First-principles data

- MoCl4 adsorbed on Mo(110) precovered with 5.3 Cl per nm², 1.12 nm² cell: rev-vdW-DF2 (remark: the layer rearranges into a higher form than its reference, and a lower one may exist; it may split as it lands) d_min(Mo_ads-Mo_surf) 2.30 Å, shortest interfacial Cl–Mo bond, adsorbate Cl to surface Mo 2.51 Å, length of the longest Mo-Cl bond within the adsorbed species 2.45 Å